DFT results

## Li3SbS4 (Pmn21)
r²SCAN results
modulus of elasticity in shear: 14 GPa
tensile modulus: 36 GPa

## monoclinic Ga8O24SbV7 (#12)
r²SCAN+U results
remark: the magnetic order is undecided
net spin moment: 0.1 μ_B/atom